the (10$\bar{1}$0) Cu$_{2}$Al$_{3}$ surface (space group #164) (outermost layer half a layer of Al, subsurface CuAl) was studied in DFT (r2SCAN), where its isotropic surface stress f (tensile positive) equals 2.6 N/m.
Within DFT (r2SCAN), the (111) surface of Th3Tl5 (space group Cmcm) (ending in Th over Th and 3 Tl) is found to have an isotropic surface stress f (tensile positive) of 1.3 N/m.
Within DFT (r2SCAN), the (11$\bar{2}$0) ordered Cd$_{0.8}$Zn$_{0.2}$O surface (space group #160) (outermost layer Cd$_{4}$ZnO$_{5}$, subsurface Cd$_{4}$ZnO$_{5}$) is found to have an isotropic surface stress f (tensile positive) of -0.2 N/m.
Within DFT (r2SCAN), the (0001) surface of BiInO2 (space group P63/mmc) (ending in half a plane of Bi over O) is found to have an isotropic surface stress f (tensile positive) of 2.0 N/m.
the (011) Ca$_{3}$Pt$_{4}$Si$_{4}$ surface (space group #71) (outermost layer half a layer of Ca, subsurface Ca and Pt) was studied in DFT (r2SCAN), where its isotropic surface stress f (tensile positive) equals 1.0 N/m.
Within DFT (r2SCAN), the (110) surface of CsRb2SiF7 (space group P4/mbm) (ending in half a plane of Cs2F2 over Rb) is found to have an isotropic surface stress f (tensile positive) of 0.2 N/m.
The (001) surface of Y2FeCoSi2 (space group P-4m2) (ending in Y over Si) was studied in DFT (r2SCAN), where its isotropic surface stress f (tensile positive) equals 1.2 N/m.
the (10$\bar{1}$0) Sr$_{2}$Pt$_{3}$In$_{4}$ surface (space group #189) (outermost layer PtIn, subsurface Sr) was studied in DFT (r2SCAN), where its isotropic surface stress f (tensile positive) equals 0.7 N/m.
the (01$\bar{1}$2) CaMg$_{2}$Ni$_{9}$ surface (space group #166) (outermost layer 3 Ni, subsurface Mg) was studied in DFT (r2SCAN), where its isotropic surface stress f (tensile positive) equals 1.0 N/m.
the (100) Zn$_{2}$Ni$_{3}$O$_{8}$ surface (space group #12) (outermost layer Zn, subsurface 4 O) was studied in r2SCAN+U, where its isotropic surface stress f (tensile positive) equals -2.4 N/m.
Within DFT (r2SCAN), the (100) orthorhombic perovskite CaVO$_{3}$ surface (outermost layer 2 O, subsurface Ca) is found to have an isotropic surface stress f (tensile positive) of -1.5 N/m.
The (110) surface of rock-salt LaTe (space group Fm-3m) (ending in LaTe over LaTe) was studied in r2SCAN+rVV10, where its isotropic surface stress f (tensile positive) equals 0.8 N/m.